Calculated properties

| formula | space group | case | functional | remark | result |
|---|---|---|---|---|---|
| CaCuPtSi$_{2}$ | I-4m2 | - | PET-OMAD-S (machine-learned potential) | without LO-TO splitting | ω$_{max}$(Γ) 409 cm-1 |
| SrPb3Se4 | Cmmm | on the lattice of SrPb3S4 | r²SCAN | without LO-TO splitting | ω$_{max}$(Γ) 170 cm-1 |
| Bi$_{12}$O$_{20}$Sn | I23 | - | r²SCAN | - | electron effective mass 0.60 m₀ |
| PdCu3 | P63/mmc | - | LDA | - | formation energy from the elements -0.1 eV/atom |
| Al$_{2}$BiLaO$_{6}$ | I4mm | - | MACE-MPA-0 (machine-learned potential) | doubtful: the cell and its end members may not have kept one structure | ΔE$_{mix}$ vs. P4mm BiAlO$_{3}$ and P4mm LaAlO$_{3}$ 26.99 meV per atom |
| Al$_{2}$GaP$_{3}$ | I-4m2 | biaxial ε$_{∥}$ = +2%, (001) plane | GGA-PBEsol | - | average volume per atom 21 Å³/atom |
| As$_{2}$SSe$_{2}$ | R-3m | biaxial ε$_{∥}$ = +3%, (0001) plane | rVV10 | - | average volume per atom 24 Å³/atom |
| Bi$_{2}$O$_{7}$Sr$_{2}$ | Imma | biaxial ε$_{∥}$ = -0.5%, (010) plane | MACE-MPA-0 (machine-learned potential) | - | average volume per atom 16 Å³/atom |
| PdRhIn2 | Fm-3m | - | BEEF-vdW | - | formation energy from the elements -0.4 eV/atom |
| Ge$_{3}$Pt$_{2}$Si$_{3}$Sr$_{2}$ | C2 | - | HSE | - | density of states N(E) averaged over approximately E$_{F}$ ± 0.4 eV 0.263 states/eV per atom; ΔE$_{mix}$ vs. I4mm SrPtGe$_{3}$ and I4mm SrPtSi$_{3}$ 4.611 meV per atom |
| cadmium indate (CdIn$_{2}$O$_{4}$) | P-42m | - | MS2 | doubtful: it includes the strain energy of another functional's geometry | formation energy from the elements -1.2 eV/atom |
| BaCu$_{3}$O$_{4}$ | Cmmm | +4.5% uniaxial deformation along [001], cell otherwise fixed | GGA-PBEsol | doubtful: two programs disagree under PBEsol | ΔE vs. the undeformed cell 5.729 meV per atom |